[r2SCAN meta-GGA] amorphous phase of In-Ga-Zn-O with 2:3:1 cation stoichiometry, O atom (bonded to 2 Ga and 1 Zn; 3.80 Å from the defect) at an O vacancy (charge 0; the missing O was bonded to 2 Ga and 1 Zn; nearest metals Ga at 0.9 Å, Ga at 2.0 Å, Zn at 2.2 Å, Zn at 2.9 Å and Ga at 3.2 Å) (remark: such values missed their lab check; a learned potential made the glass; includes a lasting rearrangement of the glass): ¹⁷O quadrupole coupling constant (C_Q) = 4.29 MHz, asymmetry parameter of the nuclear quadrupole interaction = 0.59
[LAK on r2SCAN geometries] amorphous In-Zn mixed oxide with a molar In-to-Zn ratio of 1:2, O atom (bonded to 1 In and 3 Zn; 3.79 Å from the defect) at interstitial H (charge -1; as a hydroxyl; nearest metals Zn at 2.3 Å, Zn at 2.5 Å, In at 2.6 Å, In at 2.6 Å and In at 2.8 Å) (remark: such values missed their lab check; a learned potential made the glass; it may ionize in a larger cell; metals trap two of the electrons, and in HSE06 such forms are almost never as stable as charge +1; includes a lasting rearrangement of the glass): ¹⁷O quadrupole coupling constant (C_Q) = -1.25 MHz
[HSE06 on r2SCAN geometries] amorphous Ga2O3 (a-Ga2O3), O atom (bonded to 3 Ga; 2.67 Å from the defect) at an O vacancy holding one H (charge +1; as H on metal; the missing O was bonded to 3 Ga; nearest metals Ga at 1.8 Å, Ga at 2.2 Å, Ga at 2.3 Å, Ga at 3.1 Å and Ga at 3.6 Å) (remark: such values missed their lab check; a learned potential made the glass): ¹⁷O quadrupole coupling constant (C_Q) = 5.92 MHz
[LAK on r2SCAN geometries] amorphous In-Ga mixed oxide with a molar In-to-Ga ratio of 3:1, O atom (bonded to 2 In and 1 Ga; 2.98 Å from the defect) at an O vacancy (charge +2; the missing O was bonded to 3 In; nearest metals In at 2.4 Å, In at 2.6 Å, In at 2.8 Å, In at 2.8 Å and Ga at 2.9 Å) (remark: such values missed their lab check; a learned potential made the glass): ¹⁷O quadrupole coupling constant (C_Q) = 4.00 MHz
[HSE06 on r2SCAN geometries] amorphous phase of In-Ga-Zn-O with 3:1:1 cation stoichiometry, O atom (bonded to 2 In, 1 Ga and 1 Zn; 2.71 Å from the defect) at an O vacancy holding one H (charge -1; as H on metal; the missing O was bonded to 2 In and 1 Ga; nearest metals In at 2.0 Å, Ga at 2.2 Å, In at 2.3 Å, In at 3.4 Å and Ga at 3.6 Å) (remark: such values missed their lab check; a learned potential made the glass; metals trap two of the electrons, and in HSE06 such forms are almost never as stable as charge +1): ¹⁷O quadrupole coupling constant (C_Q) = 4.40 MHz
[LAK on r2SCAN geometries] amorphous InGaZnO4, O atom (bonded to 1 In, 1 Ga and 1 Zn; 3.31 Å from the defect) at an O vacancy holding one H (charge -1; as H on metal; the missing O was bonded to 1 In, 1 Ga and 1 Zn; nearest metals Zn at 1.7 Å, In at 1.9 Å, Ga at 2.3 Å, Ga at 2.6 Å and Ga at 3.1 Å) (remark: such values missed their lab check; a learned potential made the glass; it may ionize in a larger cell; metals trap two of the electrons, and in HSE06 such forms are almost never as stable as charge +1): ¹⁷O quadrupole coupling constant (C_Q) = 4.29 MHz
[LAK on r2SCAN geometries] amorphous In-Zn oxide (In:Zn = 5:1), O atom (bonded to 3 In and 1 Zn; to 2 In and 2 Zn without the defect; 3.41 Å from the defect) at interstitial H (charge -1; as a hydroxyl; nearest metals Zn at 2.3 Å, Zn at 2.6 Å, In at 2.7 Å, In at 2.7 Å and In at 3.0 Å) (remark: such values missed their lab check; a learned potential made the glass; it may ionize in a larger cell; metals trap two of the electrons, and in HSE06 such forms are almost never as stable as charge +1; includes a lasting rearrangement of the glass): ¹⁷O quadrupole coupling constant (C_Q) = 3.30 MHz
[HSE06 on r2SCAN geometries] amorphous In-Ga mixed oxide with a molar In-to-Ga ratio of 1:5, O atom (bonded to 3 Ga at 1.82 to 1.92 Å) (the lower in coupling of 2 such), non-defective cell, melt-quench realization 8 (remark: such values missed their lab check; a learned potential made the glass): ¹⁷O quadrupole coupling constant (C_Q) = 5.08 MHz
[r2SCAN meta-GGA] amorphous In2O3 (a-In2O3), O atom (bonded to 3 In at 2.05 to 2.12 Å), non-defective cell, melt-quench realization 6 (remark: such values missed their lab check; a learned potential made the glass): ¹⁷O quadrupole coupling constant (C_Q) = 4.07 MHz, asymmetry parameter of the nuclear quadrupole interaction = 0.27
[r2SCAN meta-GGA] amorphous In-Ga-Zn oxide (In:Ga:Zn = 1:2:1), O atom (bonded to 2 In and 1 Ga; 3.02 Å from the defect) at an O vacancy holding one H (charge -1; as H on metal; the missing O was bonded to 2 In, 1 Ga and 1 Zn; nearest metals Zn at 1.9 Å, In at 2.3 Å, In at 2.3 Å, Ga at 2.5 Å and In at 3.4 Å) (remark: such values missed their lab check; a learned potential made the glass; it may ionize in a larger cell; metals trap two of the electrons, and in HSE06 such forms are almost never as stable as charge +1): ¹⁷O quadrupole coupling constant (C_Q) = 3.32 MHz, asymmetry parameter of the nuclear quadrupole interaction = 0.62
[LAK on r2SCAN geometries] amorphous phase of In-Ga-Zn-O with 1:3:6 cation stoichiometry, O atom (bonded to 2 In and 2 Zn; 3.72 Å from the defect) at interstitial H (charge -1; as a hydroxyl; nearest metals Zn at 2.2 Å, Zn at 2.4 Å, Ga at 2.4 Å, Zn at 2.7 Å and Zn at 2.8 Å) (remark: such values missed their lab check; a learned potential made the glass; metals trap two of the electrons, and in HSE06 such forms are almost never as stable as charge +1; includes a lasting rearrangement of the glass): ¹⁷O quadrupole coupling constant (C_Q) = 1.11 MHz
[HSE06 on r2SCAN geometries] amorphous In-Ga mixed oxide with a molar In-to-Ga ratio of 2:1, O atom (bonded to 3 In and 1 Ga; 2.97 Å from the defect) at interstitial H (charge +1; as a hydroxyl; nearest metals In at 2.5 Å, In at 2.6 Å, In at 2.7 Å, In at 2.7 Å and Ga at 3.2 Å) (remark: such values missed their lab check; a learned potential made the glass): ¹⁷O quadrupole coupling constant (C_Q) = 2.79 MHz